Computed values

| compound | symmetry | theory | calculated band-gap energy [eV] |
|---|---|---|---|
| V6RuSi | Pm-3 | DFT-r2SCAN | 0.00 |
| CdHfSiO$_{5}$ | C2/c | DFT-HSE06 | 4.62 |
| GaZrTe | P4/nmm | DFT-HSE06 | 0.00 |
| BaSrO2 | P4/mmm | DFT-HSE06 | 3.59 |
| Ba$_{6}$NpO$_{8}$ | Fm$\bar{3}$m | DFT-HSE06 | 2.54 |
| GeNb2O6 | Cc | GW (G0W0@r2SCAN) | 3.26 |
| KSn$_{2}$MoF$_{8}$ | P$\bar{1}$ | r2SCAN+U | 3.26 |
| Sr2YbSbO6 | P21/c | DFT-HSE06 | 5.02 |